| Formula | Space group | Functional | Formation energy [eV/atom] |
|---|---|---|---|
| In$_2$AlGaP$_3$As | No. 6 | MACE-MPA-0+D3(BJ) (machine-learned potential) | -0.28 |
| KAg$_2$AsO$_4$ | No. 121 | SevenNet-0 (machine-learned potential) | -1.05 |